{"formula": "LuOH", "sg": "F-43m", "xc": "DFT-r2SCAN", "formation energy from the elements [eV per atom]": -2.49}
{"formula": "Al4ZrGeS10", "sg": "Amm2, orthorhombic", "case": "(100) biaxial strain, ε = -0.5%", "xc": "TASK", "remark": "doubtful", "conduction-band effective mass [m₀]": 1.25}